Calculated properties

## Hf1 Mo1 Pt1 S6 in P3m1, no. 156
r2SCAN+rVV10 results
remark: without LO-TO splitting
highest zone-center phonon frequency: 355 cm⁻¹

## Mo7 Ti1 in Cmmm, no. 65
EAM (force field) results
remark: without LO-TO splitting
highest zone-center phonon frequency: 307 cm⁻¹

## ordered W0.5Mo0.5S2 in P-6m2, no. 187
r2SCAN+D3(BJ) results
lattice constant a: 3.169 Å
lattice constant c: 12.36 Å
density: 6.305 g/cm³
mean distance to the nearest neighbour: 2.403 Å
shortest distance from S to its first shell of neighbours: 2.400 Å
longest distance from S to its first shell of neighbours: 2.405 Å

## As6 Ga5 In1 in P3m1, no. 156
HSE results
formation energy: -0.4 eV per atom

## Cs1 Ge1 I1 O6 in P312, no. 149
GGA-PBEsol results
mean electron effective mass: 0.60 electron masses

## ordered SrSe0.8Te0.2 in Immm, no. 71
HLE16 results
remark: doubtful
mean electron effective mass: 0.51 electron masses

## S2 Se4 Zr3 in R3, no. 146, -2% [0001] uniaxial strain
GFN1-xTB (tight binding) results
remark: doubtful: it relaxed to a cell whose proportions differ from the given one's by over 8%
lowest optical phonon at the zone centre (negative if imaginary): 46.42 cm⁻¹

## Hf3 N1 O1 in R3m, no. 160
OFR2 results
density of states within about 0.2 eV of the Fermi level: 0.360 states/eV per atom

## ScInF6 in Fm-3m
r²SCAN results
formation energy: -3.5 eV per atom

## MnGaGe in P4/nmm
PET-OMat-S (machine-learned potential) results
volume: 15 Å³ per atom

## ordered ScTe0.5Se0.5 in R-3m, no. 166
GGA-PBEsol results
formation energy: -1.4 eV per atom

## BaSbAs in Amm2, at 1.5 GPa
LDA results
remark: doubtful
density of states within about 0.2 eV of the Fermi level: 0.303 states/eV per atom